Computed values

Q: What does PBE0-1/3 give for a neutral Ac vacancy in MgAc2O4 (space group I4/mmm) (35-atom cell)?
A: The calculated maximum bandgap in the neighbourhood of the Fermi energy is 3.837 eV, the calculated gap between the highest occupied and lowest unoccupied levels is 1.642 eV, the cell spin magnetic moment is 3 μB and the highest spin moment of any atom is 0.752 μB.

Task: estimate the r2SCAN0+SOC result for CZTS (space group I-42m).
Answer: calculated maximum bandgap in the neighbourhood of the Fermi energy 2.052 eV and calculated gap between the highest occupied and lowest unoccupied levels 2.052 eV

Task: estimate the HSE result for Br_{F} in Rb2PbZnF6 (space group Fm-3m) (1 out of 24).
Answer: calculated maximum bandgap in the neighbourhood of the Fermi energy 4.973 eV and calculated gap between the highest occupied and lowest unoccupied levels 4.973 eV

Q: What does HSE give for In2Ga2PAs3 (space group P3m1)?
A: The calculated maximum bandgap in the neighbourhood of the Fermi energy is 0.552 eV and the calculated gap between the highest occupied and lowest unoccupied levels is 0.552 eV.

Task: estimate the HSE result for Nb substituting for Mo (site 2 of 4) in Mo4SSeTe6 (space group P1) (1 in 16).
Answer: calculated maximum bandgap in the neighbourhood of the Fermi energy 0.546 eV and calculated gap between the highest occupied and lowest unoccupied levels 0.000 eV

Q: What does DD-RSH-CAM give for N substituting for O (site 8 of 8) in Al2TaNbO8 (space group Cm) (12.5% N)?
A: The calculated maximum bandgap in the neighbourhood of the Fermi energy is 4.292 eV, the calculated gap between the highest occupied and lowest unoccupied levels is 4.292 eV, the cell spin magnetic moment is 1 μB and the highest spin moment of any atom is 0.576 μB.

Q: What does HISS give for Al_{Ga} in rock salt gallium nitride (12.5% Al-doped)?
A: The calculated maximum bandgap in the neighbourhood of the Fermi energy is 2.877 eV and the calculated gap between the highest occupied and lowest unoccupied levels is 2.877 eV.
In the lab, undoped GaN (phase not stated) shows a band gap of 3.4 eV (direct, approximate).

Task: estimate the HSE result for Co substituting for Ga (4-fold site) in Ga4VO8 (space group C2/m) (1 in 8) (remark: doubtful).
Answer: calculated maximum bandgap in the neighbourhood of the Fermi energy 1.925 eV